Calculated properties

Rh_4 on clean monoclinic WO3(001), no reaction with the surface
functional: DFT (PBEsol)
remark: the same calculation in r2SCAN+rVV10 missed its lab check
energy of the heaped or upright form less the flat-lying form: 0.20 eV

iron cluster containing 5 atoms, supported on silver(111), no reaction with the surface
functional: r2SCAN+rVV10
remark: this method missed its lab check
energy of the heaped or upright form less the flat-lying form: -0.48 eV

a 5-atom In cluster on bare TaC(100), unreacted with the surface
functional: DFT (PBEsol)
remark: the same calculation in r2SCAN+rVV10 missed its lab check
energy of the heaped or upright form less the flat-lying form: 0.27 eV

Mg_2 cluster on a 1T-HfS2 monolayer, no reaction with the surface
functional: DFT (PBEsol)
remark: the same calculation in r2SCAN+rVV10 missed its lab check
energy of the heaped or upright form less the flat-lying form: 0.58 eV

6-atom magnesium cluster on the bare (0001) face of β-Si3N4, no reaction with the surface
functional: DFT (PBEsol)
remark: the same calculation in r2SCAN+rVV10 missed its lab check; an atom lies within the surface; the surface is metastable, as it has a lower form; the flat form isn't level
energy of the heaped or upright form less the flat-lying form: 0.89 eV

a 2-atom Pt cluster on hydroxylated monoclinic HfO2(-111), with 2.3 terminal OH and 2.3 bridging OH per nm², unreacted with the surface
functional: rev-vdW-DF2
remark: the same calculation in r2SCAN+rVV10 missed its lab check; rests on an intact structure that is metastable against reacting with the surface
energy of the heaped or upright form less the flat-lying form: 0.58 eV

monolayer MoSe2 with an adsorbed Fe_4 cluster, no reaction with the surface
functional: DFT (PBEsol)
remark: the same calculation in r2SCAN+rVV10 missed its lab check; rests on an intact structure that is metastable against reacting with the surface; the flat form isn't level
energy of the heaped or upright form less the flat-lying form: -0.80 eV

Nb_4 cluster on the clean GaAs(110) surface, no reaction with the surface
functional: DFT (PBEsol)
remark: the same calculation in r2SCAN+rVV10 missed its lab check; a much lower form counts as reacted only by a slightly stretched bond; a larger cell may hold a lower, longer shape; rests on an intact structure that is metastable against reacting with the surface; the flat form isn't level
energy of the heaped or upright form less the flat-lying form: 0.80 eV

a 4-atom Zn cluster on Cu(111), unreacted with the surface
functional: DFT (PBEsol)
remark: the same calculation in r2SCAN+rVV10 missed its lab check; a larger cell may hold a lower, longer shape
energy of the heaped or upright form less the flat-lying form: 0.36 eV

a 3-atom Zn cluster on TiN(111), with a full layer of O in the places of the next N, unreacted with the surface
functional: RPBE
remark: the same calculation in r2SCAN+rVV10 missed its lab check; the heaped form may be barely stable, or a saddle; an idealized termination; the flat form isn't level
energy of the heaped or upright form less the flat-lying form: 0.36 eV

Sb_5 on Ru(0001) with every fcc hollow filled by H, no reaction with the surface
functional: DFT (PBEsol)
remark: the same calculation in r2SCAN+rVV10 missed its lab check; a larger cell may hold a lower, longer shape
energy of the heaped or upright form less the flat-lying form: 1.69 eV

a 6-atom Ag cluster on bare rutile TiO2(110), unreacted with the surface
functional: r2SCAN+rVV10
remark: this method missed its lab check; the program warned about an electronic state; depends on the slab's thickness
energy of the heaped or upright form less the flat-lying form: -0.16 eV